EuLaPd₄Si₄ (P4/mmm) by DFT-r2SCAN => mean Bader charge (La) 1.59 e, mean Bader charge (Eu) 1.43 e, mean Bader charge (Pd) -0.75 e, mean Bader charge (Si) 0.00 e